Simulation summary

Ag₂MgSe₄Si [I4̄], donors: 10, acceptors: 10, bias: 0.3 by HSE06 with spin-orbit coupling, on the junction's k-mesh -> theoretical band gap of the junction material with spin-orbit coupling 2.15 eV